Simulation summary

Calculations on Cs3Ag3Bi2 (R-3m) with r²SCAN+rVV10 yield a m*_DOS (electrons) of 0.39 m_e, an effective DOS N_c (T = 300 K) of 6.1e+18 cm^-3, a gap to the next-higher conduction band of 0.41 eV, a hole effective mass of 0.77 m_e, a hole DOS mass m_dh of 3.1 m_e and an effective valence band density of states (300 K) of 1.4e+20 cm^-3.